Calculated properties

- atomic Mo adsorbed on Mo(110) precovered with 14.3 Si per nm², 1.12 nm² cell: rev-vdW-DF2 (remark: the surface itself rearranges) net Bader charge on the adsorbate 0.16 e, work function change on adsorption -0.13 eV, highest harmonic wavenumber of the adsorbate 236 cm-1
- cyclo[CH2CHCHCHCH2CHCHCH] adsorbed on θ-phase CuAl2(001) with Al termination: rev-vdW-DF2 net Bader charge on the adsorbate -1.65 e, work function change on adsorption (one adsorbate per 1.46 nm²) -0.50 eV, highest harmonic wavenumber of the adsorbate 3016 cm-1
- surface-bound Ir(c-CCHCHCHCH) on Ir (111): rev-vdW-DF2 net Bader charge on the adsorbate -0.18 e, work function change on adsorption (one adsorbate per 1.03 nm²) -1.09 eV, highest harmonic wavenumber of the adsorbate 3099 cm-1
- CHCHC(CC)CHCHCC adsorbed on the Ru (0001) facet: rev-vdW-DF2 net Bader charge on the adsorbate -1.87 e, work function change on adsorption (one adsorbate per 1.02 nm²) -0.68 eV, highest harmonic wavenumber of the adsorbate 3027 cm-1
- CoCp(CO)2 adsorbed on fluorinated monoclinic HfO2(-111), with 18.3 F per nm², molecular adsorption, coverage 0.76 nm⁻²: r2SCAN+rVV10 (remark: the surface is metastable, as it has a lower form; a bond of the surface opens) net Bader charge on the adsorbate 0.10 e, vacuum level shift on adsorption -0.85 eV
- Ru(EtCp)2 adsorbed on Ge(100)-(2×1), with one H on each dimer atom, molecular adsorption, coverage 0.78 nm⁻²: r2SCAN+rVV10 net Bader charge on the adsorbate -0.02 e, vacuum level shift on adsorption -0.21 eV
- HfF4 on clean monoclinic WO3(001), molecular adsorption, coverage 0.92 nm⁻²: r2SCAN+rVV10 (remark: partly dissociated, with a bond stretched by over 18%) net Bader charge on the adsorbate -0.01 e, vacuum level shift on adsorption 0.84 eV
- atomic F adsorbed on bare TiN(111), ending in Ti, at an adsorbate coverage of 1.08 per square nanometre: r2SCAN+rVV10 (remark: the slab's magnetism is unchecked; the slab's magnetism is probably much exaggerated) net Bader charge on the adsorbate -0.83 e, work function change on adsorption -0.06 eV, magnitude of the adsorbate's Hirshfeld spin moment 0.05 μB
- Ti(cyclo[CCHCHCHCHCH]) adsorbed on Si-terminated C54-TiSi2(111): rev-vdW-DF2 net Bader charge on the adsorbate 0.10 e, work function change on adsorption (one adsorbate per 1.36 nm²) -0.55 eV, highest harmonic wavenumber of the adsorbate 3120 cm-1
- Hf(OiPr)4 adsorbed on bare β-Mo2N(001), molecular adsorption, coverage 0.69 nm⁻²: r2SCAN+rVV10 (remark: the surface is metastable, as it has a lower form) net Bader charge on the adsorbate -0.81 e, work function change on adsorption -1.37 eV
- HCl on alpha-cristobalite SiO2(101) bearing 4.9 surface NH2 groups per nm², molecular adsorption, coverage 0.61 nm⁻²: r2SCAN+rVV10 (remark: the surface is metastable, as it has a lower form; at best metastable, as a reacted form is lower in r2SCAN+rVV10) net Bader charge on the adsorbate -0.03 e, vacuum level shift on adsorption 0.28 eV
- cyclo[CCHCH2CH2CHCHCHCH]* on Si-terminated IrSi(011) (lattice axes b < a < c): rev-vdW-DF2 net Bader charge on the adsorbate -1.41 e, work function change on adsorption (one adsorbate per 1.57 nm²) -0.59 eV, highest harmonic wavenumber of the adsorbate 3046 cm-1